Calculated properties

With LAK on r²SCAN geometries, we obtain for an O atom (bonded to 3 Ga at 1.83 to 2.05 Å) in amorphous GaZnO_x (Ga/Zn = 5/1) (defect-free, quenched sample 3) (remark: such values missed their lab check; a learned potential made the glass) a ¹⁷O C_Q of 4.29 MHz.
Calculations on polar orthorhombic Hf0.75Zr0.25O2 with Ge substituting for 3.12% of the cations (stress-free, one quasi-random Hf23Zr8GeO64 cell, uniform polarization reversal with oxygen crossing the cation planes, through Pbcm) with r2SCAN meta-GGA (remark: not checked against measurements) yield an energy barrier for polarization reversal of 174.5 meV per formula unit, a total energy change on polarization reversal with the dopant configuration frozen of -0.5 meV per formula unit and a spontaneous polarisation along c, taken as half the switched charge of 73.4 μC cm⁻².
Calculations on an isolated Au adatom at the A-type step (square microfacet) of Rh(111) with transition-state theory on PBEsol (remark: the same calculation in r2SCAN+rVV10 missed its lab check on barriers) yield an edge-diffusion jump rate per path along the base of the step at 25 °C of 83000 s⁻¹, an edge-diffusion jump rate per path along the base of the step at 100 °C of 2.7e+06 s⁻¹, an edge-diffusion jump rate per path along the base of the step at 250 °C of 1.4e+08 s⁻¹ and an edge-diffusion jump rate per path along the base of the step at 400 °C of 1.2e+09 s⁻¹.
Calculations on the metal atom (of those within 4 Å) whose 1s level changes most at an O vacancy (charge +2) in a-In–Ga–Zn–O with cation ratio In:Ga:Zn = 5:1:3 with HSE06 ΔSCF on r²SCAN geometries (remark: not checked against measurements; a learned potential made the glass; most sites include a lasting rearrangement of the glass) yield a site-to-site variation (1σ) in the Zn 2p core-level shift across the 13 sites where the atom in question is Zn of 0.57 eV.
With LAK on r²SCAN+rVV10 geometries, we obtain for nitrogen-doped γ-InSe, R3m, with N substituting for 2% of the Se atoms (3.4×10²⁰ /cm³) (bulk layered crystal, periodic array of neutral dopants, site beside 3 In (in its layer's lower half, along z), at the undoped r2SCAN+rVV10 lattice, site symmetry 3m, no spin-orbit coupling) (remark: not checked against measurements) a calculated host Eg without dopants of 1.159 eV.
With HSE06 hybrid DFT, we obtain for F on O's site next to F on O's site in θ-Al2O3 (space group C2/m) (charge +1, spin 1/2, on the O site with 3 Al at a mean 1.83 Å and the O site with 3 Al at a mean 1.79 Å, about C1 symmetry, nucleus: F with 3 Al at 1.85 to 2.12 Å, part of the defect, 1.85 Å from the atom with the most spin) (remark: this charge is never the stable one) a site spin magnetisation (Voronoi-cell integration) of 0.064 electrons, a s contribution to the site's PAW-sphere spin magnetisation of 0.007 electrons and an integrated p spin density inside the atomic PAW sphere of 0.020 electrons.
Calculations on the reaction SiHCl3* → SiCl3* + H* on Si-terminated IrSi(011) (axes b < a < c) precovered with 7.6 Si per nm² (1.57 nm² cell) with rev-vdW-DF2 yield a Si-H separation at the saddle point for the dissociating bond of 1.58 Å, a transition-state imaginary-mode wavenumber with immobile slab atoms, sign dropped of 80 cm⁻¹, a net charge on the adsorbate at the saddle point (Bader partitioning) of -0.26 e and a ZPVE correction to the forward barrier height of -0.06 eV.
Calculations on an O atom (bonded to 2 Ga and 1 Zn; 3.70 Å from the defect) at interstitial H (charge +1; as a hydroxyl; nearest metals Ga at 2.4 Å, Ga at 2.5 Å, Zn at 2.6 Å, Zn at 2.7 Å and Ga at 2.9 Å) in amorphous In-Ga-Zn oxide (In:Ga:Zn = 1:3:6) with r2SCAN meta-GGA (remark: not checked against measurements; a learned potential made the glass; without the cell's charged background, about 0.2 eV higher per unit of positive charge; with the core hole its sign may differ) yield an initial-state contribution to the O 1s binding energy shift from the average over O atoms in the defect-free film of 0.11 eV and an initial-state O 1s core-level binding energy shift relative to the same atom in the defect-free structure of 0.23 eV.
Calculations on a Sr-on-Zr substitution (Sr_Zr) in ordered Hf0.5Zr0.5O2 (space group P21, No. 4) (an ordered alloy) with DD-RSH-CAM yield a nearest-neighbour distance dNN of Sr (neighbour: O), charge 0 of 2.32 Å, a Δr(Sr) from the lattice site, q = 0 of 0.07 Å, a nearest-neighbour distance dNN of Sr (neighbour: O), charge -2 of 2.26 Å and a Δr(Sr) from the lattice site, q = -2 of 0.10 Å.
Calculations on H2O2 on bare La2O3(0001) in its hexagonal polymorph (coverage 0.83 per nm², reacted: split into 2 × OH (on La), 1 O-O bond opened) with RPBE-D3//r²SCAN+rVV10 (remark: other products may be lower) yield a reactive adsorption energy E_ads vs. gas-phase adsorbate (more negative = stronger binding) of -1.36 eV.
Calculations on an S atom (in F3S, which has no bond to the surface; bonded to 3 F) of reacted SF6 (split into F3S (with no bond to the surface) and 3 × F (on Ga)) on bare GaAs (110) substrate (coverage 0.74 per nm²) with r²SCAN on r²SCAN+rVV10 geometries (remark: other products may be lower) yield a Bader charge on S in the ground state of 2.65 e.
With harmonic transition-state theory on RPBE//rev-vdW-DF2, we obtain for Zn(C2H5)2* dissociation into Zn(C2H5)* and C2H5* on F-precovered Mo(110) (10.7 F/nm²) (1.12 nm² cell) (remark: the layer has a lower arrangement that the search missed; the layer rearranges into a higher form than its reference, and a lower one may exist; any barrier to entering the layer is left out; no saddle, as the path falls straight to the products; may be too fast, as any rise to the separated fragments isn't counted) a log10 of the reactive uptake coefficient at 300 °C, excluding site blocking by the layer of -8.4.
Calculations on the gas-phase ligand-exchange reaction WO2Cl2 + In(CH3)3 → WO2(CH3)Cl + In(CH3)2Cl with CCSD(T)//ωB97X-D3(BJ) (remark: not checked against measurements) yield a ΔH of reaction at 298 K of -42.5 kJ mol⁻¹.
With r²SCAN with semicore states, we obtain for an O atom (bonded to 3 Ga at 1.85 to 1.93 Å) (the lower in coupling of 2 such) in glassy Ga2O3 (defect-free, quenched sample 6) (remark: such values missed their lab check; a learned potential made the glass) a ¹⁷O C_Q of 4.58 MHz.
Calculations on the Hf–C complex (Hf_Al–C_N) in aluminum nitride (in its lowest form at each charge) with HSE06 hybrid DFT (remark: not checked against measurements) yield an Ω_rel for q = +1 with EF at the valence-band maximum of 10.8 Å3, a relaxation volume in charge state +1 with the Fermi level at the conduction band minimum of 17.8 Å3, a biaxial strain coefficient of the formation energy ((001) plane, tensile strain positive) in charge state +1, Fermi energy at the valence-band maximum of -231 meV/% and a dE_f/dε (uniaxial stress ∥ [100], tensile ε > 0, q = +1, EF = E_VBM) of -82 meV/%.
With binary-encounter-Bethe (BEB) theory on G0W0 levels//ωB97X-D3(BJ), we obtain for gaseous HfCl3(dmp) (name: trichloro(3-dimethylaminopropyl)hafnium) (remark: not checked against measurements) a maximum total electron ionization cross section σ_max of 31.3 Å² and an electron energy at the peak of the ionisation cross section of 71 eV.